Simulation summary

monoclinic ZrO2, Ga-Ti pair (Ga_Zr–Ti_Zr), charge 0, spin 1/2, about C1 symmetry, nucleus: O with 1 Ti at 1.96 Å and 1 Zr at 2.15 Å, with the most spin
functional: PBEsol on HSE06 geometries
remark: a lower, rearranged state exists
a_iso(¹⁷O): -27.2 MHz
anisotropic ¹⁷O hyperfine coupling constant b (A∥ = a + 2b): -96.5 MHz
¹⁷O NQCC: -9.90 MHz
site spin magnetisation (Voronoi-cell integration): 0.645 electrons

SiO2/Si3N4, Si atom (bonded to 2 O at 1.68 to 1.69 Å, 1 N at 1.71 Å and 1 Si at 2.36 Å; 1.4 Å from the defect's centre; 0.3 Å into the amorphous SiO2 from the interface) at an O vacancy (charge -2; 0.4 Å into the amorphous SiO2 from the interface) in a stack
functional: r²SCAN ΔSCF on HSE06 geometries
remark: atoms' shifts narrowly missed their lab check; one small model of the interface; the carrier is trapped on other atoms nearby; the frozen core made Si's shifts 12% too large in test molecules
XPS binding-energy shift of Si 2p from the same atom's defect-free value: -2.61 eV

amorphous Ga-Zn-O with Ga:Zn = 1:2, nearest metal to an H on metal at interstitial H (charge -1)
functional: LAK ΔSCF on r²SCAN geometries
remark: not checked against measurements; a learned potential made the glass; without the cell's charged background, about 0.2 eV higher per unit of positive charge; some sites include a lasting rearrangement of the glass; most sites probably have a lower form
ΔE_B(Zn 2p) averaged over the 19 sites with a first coordination shell of 3 O and 1 H, measured from the mean Zn value in the film without defects: 0.00 eV
ΔE_B(Zn 2p) averaged over the 3 sites with a first coordination shell of 4 O and 1 H, measured from the mean Zn value in the film without defects: -0.18 eV

Ge [Fd-3m], ordered alloy with Si substituting for 1 of 32 Ge atoms, charge-neutral Ge31Si cell with I-43m symmetry, under [111] uniaxial tensile stress, remaining stresses zero
functional: RPBE
remark: not checked against measurements; earlier instabilities weren't tested
tensile σ_ideal (first true-stress peak): 11.1 GPa
engineering strain corresponding to the ideal tensile strength: 17.5 %
solute-induced relative change in the host's ideal strength in tension: 2.3 %